Simulation summary

NH adsorbed on Rh(111) precovered with 7.9 NH per nm², 1.01 nm² cell by r2SCAN+rVV10//rev-vdW-DF2 (remark: the same calculation in rev-vdW-DF2 missed its lab check on clean surfaces; the slab's lower magnetic state isn't used) → formation energy (against NH3(g) and H2(g)) 1.12 eV, change in adsorption energy from the clean surface (positive if weaker) 1.40 eV
4-layer WS2 with AbA BcB AbA BcB stacking, site order bottom to top, uppercase = anion, symmetric double-gate doping, T_el = 300 K, fixed ions by LDA (remark: not checked against measurements; rough if the carriers fill a light pocket) → Fermi level minus the valence band maximum with 3×10¹³ holes per cm² -105 meV, Fermi level minus the valence band maximum with 1×10¹³ holes per cm² -27 meV, Fermi level minus the valence band maximum with 0.3×10¹³ holes per cm² 17 meV, Fermi level minus the conduction band minimum with 0.3×10¹³ electrons per cm² -71 meV, Fermi level minus the conduction band minimum with 1×10¹³ electrons per cm² -37 meV, Fermi level minus the conduction band minimum with 3×10¹³ electrons per cm² -3 meV
Si + Nb system (two neutral atoms in free space), lowest electronic state found, relative to the separated-atom limit by scalar-relativistic CCSD(T) (remark: not checked against measurements) → interaction energy (0.6 Å apart) 629.2 eV, interaction energy (0.7 Å apart) 385.9 eV, interaction energy (0.8 Å apart) 250.8 eV, interaction energy (0.9 Å apart) 165.4 eV, interaction energy (1 Å apart) 107.3 eV, interaction energy (1.1 Å apart) 68.59 eV
orthorhombic CoSb2, relaxed using the r2SCAN functional, c the shortest axis and b the longest by PBEsol + Boltzmann transport with a constant mean free path (remark: the same calculation in r2SCAN missed its lab check; so anisotropic that a polycrystal's value can lie far from the mean) → apparent carrier density from the size of the mean Hall coefficient at 295 K 0.890 ×10²² cm⁻³, Hall mobility at 295 K per nm of mean free path 2.76 cm²/(V s)
the third intermediate in the aqueous cleavage of the Si-N bond of SiF3-NHSi(OH)3 (a cluster model of silicon nitride) by HF with H3O⁺, 3 further explicit waters, etchant at 1 mol/L, its parts already together, associative path; at this point: adduct by ωB97M-V/SMD//B3LYP-D4 → Si-N Wiberg bond order (bond to the leaving group) 0.44, intrinsic atomic orbital charge on the central Si 1.98 e, intrinsic atomic orbital charge on the leaving N -0.97 e, Si-O Wiberg bond order (new bond) 0.41
gaseous PtO2, name: platinum dioxide by binary-encounter-Bethe (BEB) theory on Hartree-Fock orbitals with an ωB97M-V threshold (remark: not checked against measurements; its ionization threshold is unsure; Hartree-Fock's electronic state may differ from DFT's) → total electron-impact ionization cross section at 100 eV 6.86 Å², total electron-impact ionization cross section at 200 eV 5.97 Å², total electron-impact ionization cross section at 500 eV 3.80 Å², total electron-impact ionization cross section at 1000 eV 2.38 Å²
orthorhombic TaNiB2 (Pnma, orthorhombic), r²SCAN meta-GGA geometry, axes labelled c, a, b from longest to shortest by r²SCAN → ballistic conductance per area (across the (111) plane) 0.345 ×10¹⁵ S/m²
amorphous Ta2O5 with 4.7×10¹⁴ OH/cm², reaction O-[C5H13O2Si]* + Hf(NMe2)4 → O-Hf(NMe2)3* + [C5H13O2Si]NMe2 (Hf(NMe2)4 = tetrakis(dimethylamido)hafnium) at a full inhibitor layer of trimethoxy(propyl)silane (bound by Si(nPr)(OMe)3 + H* → SiC5H13O2* + CH4O; 1.6 per nm²), less one molecule per cell,, surface cell area 1.27 nm², p = 10 Pa by transition-state theory on ωB97M-V//r2SCAN+rVV10 (remark: not checked against measurements; from a constrained structure, not a true saddle; one patch of a glass that a learned potential made; other bonds change too; the slab has a lower form; with estimated vibrations) → log10 of the net rate per site in s⁻¹, ignoring competing reactions (150 °C) -12.5, log10 of the net rate per site in s⁻¹, ignoring competing reactions (250 °C) -11.4, log10 of the net rate per site in s⁻¹, ignoring competing reactions (350 °C) -10.6
gas-phase dissociative ionization e⁻ + AlCl2(hfac) → AlCl2⁺ + hfac + 2 e⁻, hfac: hexafluoroacetylacetonato by B2GP-PLYP-D3(BJ)//ωB97X-D3(BJ) (remark: not checked against measurements) → thermochemical threshold energy at 0 K 13.88 eV
cubic Mo (Im-3m, cubic), suspended (110)-oriented film, 1.12 nm in thickness,, thickness: 5 atomic layers, top-side adsorbate: ordered N at 7.1 atoms/nm², temperature: 300 K, transport direction: [001] by r²SCAN (remark: not checked against measurements) → ballistic conductance per width 11.7 G₀/nm, ballistic conductance per cross-sectional area 0.812 ×10¹⁵ S/m², ratio to the bulk's ballistic conductance per area 0.660, ratio to the bulk's conductivity (at the same constant relaxation time) 0.473, ratio to the clean film's ballistic conductance (along the same crystal direction) 0.597
N on O's site in amorphous InGaZnO4 (cooled at 3 K/ps), at an O site originally bonded to Ga at 1.84 Å, Ga at 1.86 Å, In at 2.20 Å by r²SCAN (remark: a learned potential made the glass; not checked against measurements, and a related check on crystals missed; a single hole may be bound too weakly; one site in one model) → transition level below conduction band (0/-1) 0.99 eV, transition level above valence band (0/-1) 0.57 eV
amorphous In-Ga-Zn oxide (In:Ga:Zn = 1:2:1), Zn atom (neighbours O at 1.89, 1.92, 1.99 and 2.15 Å; nearest metal In at 2.92 Å; 4.43 Å from the defect) at interstitial H (charge 0; as H on metal; nearest metals Zn at 1.7 Å, Ga at 2.5 Å, Ga at 2.8 Å, Ga at 2.9 Å and In at 2.9 Å) by HSE06 on r2SCAN geometries (remark: a learned potential made the glass; the isotropic part lacks core polarization; this form is never the stable one in HSE06) → isotropic ⁶⁷Zn hyperfine coupling -4.2 MHz, principal ⁶⁷Zn hyperfine value (smallest in size) -2.9 MHz, principal ⁶⁷Zn hyperfine value (middle in size) -4.7 MHz, principal ⁶⁷Zn hyperfine value (largest in size) -5.1 MHz
oxygen-deficient Al-doped rutile TiO2 (2 Ti-site Al and 1 O vacancy in 16 f.u.), most stable configuration found, (101)-oriented film, +2% in-plane biaxial strain, P1 symmetry by r2SCAN+rVV10 (remark: not checked against measurements; the rutile cell can't hold a distortion that may lower it; for one orientation of the dopants) → share of O in the valence band edge 0.97, share of Ti in the conduction band edge 0.94, share of O in the conduction band edge 0.06
4H-SiC (P63mc), N on C's site next to a vacancy of C, in its lowest form at each charge by r²SCAN (remark: not checked against measurements) → lowest principal value of the elastic dipole (positive if it expands the crystal) (charge -1, Fermi level at the valence band top) -26.1 eV, middle principal value of the elastic dipole (positive if it expands the crystal) (charge -1, Fermi level at the valence band top) 2.5 eV, highest principal value of the elastic dipole (positive if it expands the crystal) (charge -1, Fermi level at the valence band top) 17.3 eV
gas-phase reaction InMe2(iBu) → InHMe2 + Me2C=CH2 by ωB97M-V//PBE0-D3(BJ) (remark: not checked against measurements) → activation enthalpy at 298 K (one step) 133.5 kJ/mol, Gibbs energy of activation at 298 K and 1 bar (one step) 140 kJ/mol, Gibbs energy of activation at 500 K and 1 bar (one step) 143 kJ/mol, Gibbs energy of activation at 700 K and 1 bar (one step) 145 kJ/mol
splitting of chemisorbed CNH into adsorbed CN and a hydrogen adatom on Si-terminated CoSi2(111) by rev-vdW-DF2 (remark: not checked against measurements) → reaction energy (each species adsorbed separately) 0.02 eV
gaseous HfPhCl3, name: trichloro(phenyl)hafnium by ωB97X-D3(BJ) → zero-point energy 2.569 eV
clean W(110), reaction Mo(PhEt)2 → C16H19Mo* + H* (by C-H scission; Mo(PhEt)2 = bis(ethylbenzene)molybdenum) at a full inhibitor layer of bis(dimethylamino)dimethylsilane (bound by SiMe2(NMe2)2 → SiC4H12N* + C2H6N*; 1.3 per nm²), 1.48 nm² supercell by r2SCAN+rVV10 (remark: not checked against measurements; a structure isn't fully relaxed; the inhibitors move aside, over an unknown barrier) → transition-state energy (relative to the separated reactants) 0.55 eV, shift of the transition-state energy by the inhibitor (inhibited less uninhibited surface, each at its best site) 4.46 eV, reaction energy (from the separated reactants to the adsorbed products) -0.92 eV
the reaction Co(acac)3(g) + SiH4(g) → CoSi(s) + 9/4 CH3CHCHC(CH3)O(g) + 15/4 CO(g) + 7/2 H2(g), acac: acetylacetonate by optB88-vdW//rev-vdW-DF2 (remark: this method missed its lab check, putting depositions too far uphill) → electronic reaction energy 5.35 eV, reaction free energy with each gas at 1 bar (200 °C) -0.96 eV, reaction free energy with each gas at 1 bar (300 °C) -2.12 eV, reaction free energy with each gas at 1 bar (400 °C) -3.27 eV
the gas-phase reaction AuMe3(C2H4) → AuMe3 + C2H4 by ωB97M-V//PBE0-D3(BJ) (remark: this method missed its lab check) → bond dissociation enthalpy at 298 K 79.9 kJ/mol, Gibbs energy of reaction at 298 K and 1 bar 26 kJ/mol, Gibbs energy of reaction at 500 K and 1 bar -10 kJ/mol, Gibbs energy of reaction at 700 K and 1 bar -45 kJ/mol
α-quartz SiO2 (P3221), Zn on Si's site, charge -1, spin 1/2, about C2 symmetry, nucleus: O with 2 Si at 1.60 to 1.62 Å, 2.59 Å from the atom with the most spin, mean of 2 alike by r2SCAN on HSE06 geometries (remark: in a test radical the isotropic part was over 25% off the all-electron value) → isotropic ¹⁷O hyperfine coupling a -6.87 MHz, axial ¹⁷O hyperfine coupling b (A∥ = a + 2b) -2.29 MHz
surface obtained from bare monoclinic ZrO2(-111) by removing 6.8 O per nm² and filling the vacated sites with S, 1.33 nm² surface cell by r2SCAN+rVV10 → highest occupied level of the slab's upper half (relative to vacuum) -6.95 eV, lowest unoccupied level of the slab's upper half (relative to vacuum) -4.54 eV
an adlayer of NH2 on Pt(111), 1.29 nm² cell by rev-vdW-DF2 → mean formation energy per adsorbate (11.7 per nm², against NH3(g) and H2(g)) 0.39 eV
α-Al2O3, Rh_{Al}, spin magnetic moments of 1 and 2 μB in charge states -1 and -2, respectively by DD-r2SCAN → transition level above valence band (-1/-2) 6.98 eV, transition level below conduction band (-1/-2) 3.17 eV
Si on Ti's site in amorphous Ti42Si8N50, mean over sites by RPBE on r2SCAN geometries (remark: not checked against measurements; a learned potential made the glass; some hops differ from the host atom's; sites were chosen for an easy hop of the host's atom) → binding energy to a neighbouring Ti vacancy (positive if they attract) 0.26 eV
β-Si3N4(0001) surface with 6.0 NH2 and 6.0 NH groups per nm², Cl atom (in C2H6ClSi; bonded to Si; accepting an H bond from N) of the adsorbed product of the step N-H* + SiMe3Cl → N-SiMe2Cl* + CH4, adsorption density 0.67 nm⁻² by PBEsol ΔSCF on r2SCAN+rVV10 geometries (remark: not checked against measurements; the product may have lower forms) → core-level Cl 2p3/2 binding-energy shift (relative to Cl bonded to Si in gaseous SiMe3Cl) -1.60 eV
H/Si(100)-(2×1) at 1 ML coverage (one H on each dimerized Si), band of the antisymmetric deformation of CH3 bonded to C (2 modes per cell) at the reacting site after the step Si-H* + Si(nPr)(OMe)3 → Si-Si(nPr)(OMe)2* + MeOH, cell area 1.2 nm² by PBEsol (remark: not checked against measurements; the product may have lower forms) → infrared intensity (per cell, field normal to the surface) 2.8 km/mol
Ta on W's site beside O on Se's site in free-standing monolayer 2H-WSe2 by HSE06 (remark: depends on the cell's size; the carrier is lower when delocalised; such values missed their lab check) → transition level above valence band (+1/0) -0.30 eV, transition level below conduction band (+1/0) 2.38 eV, transition level relative to the vacuum level (+1/0) -5.77 eV
MgO, Zn_{i}, using elemental reference phases for the atomic chemical potentials by HSE06 (remark: a lower state may be missing; not checked against measurements) → formation energy with Fermi level in mid gap 7.18 eV, most stable charge with Fermi level in mid gap 2 e, formation energy with Fermi level at valence band top (charge +2) 0.64 eV, formation energy with Fermi level at valence band top (charge +1) 5.71 eV, formation energy with Fermi level at valence band top (charge 0) 11.00 eV
the gas-phase protolysis CoCp(CO)2 + CH3OH → Co(CH3O)(CO)2 + CpH by transition-state theory with Eckart tunneling on ωB97M-V//ωB97X-D3(BJ) (remark: this method missed its lab check on rates; needs a change of spin, so may be far slower) → log10 of the reaction probability per collision (100 °C, triplet path, high-pressure limit) -18.9, log10 of the reaction probability per collision (200 °C, triplet path, high-pressure limit) -15.7, log10 of the reaction probability per collision (300 °C, triplet path, high-pressure limit) -13.7, log10 of the reaction probability per collision (400 °C, triplet path, high-pressure limit) -12.2
La-substituted m-phase HfO2 (P21/c) with a La cation fraction of 6.25% and a compensating O-vacancy fraction of 1.56%, fully relaxed, single Hf30La2O63 SQS by r²SCAN (remark: not checked against measurements) → shortest edge of the pseudocubic cell 5.138 Å, middle edge of the pseudocubic cell 5.225 Å, longest edge of the pseudocubic cell 5.310 Å
clean Cu(111), tetrakis(tert-butoxo)hafnium adsorbed on a full inhibitor layer of acetylacetone (enol) (bound by Hacac → C5H7O2* + ½ H2; 2.7 per nm²), less one molecule per cell,, surface cell area 1.48 nm², p = 10 Pa by transition-state theory on r2SCAN+rVV10 (remark: not checked against measurements; the inhibitors move aside, over an unknown barrier; with estimated vibrations) → log10 of the equilibrium fractional coverage by the intact molecule, ignoring reactions (250 °C) -7.7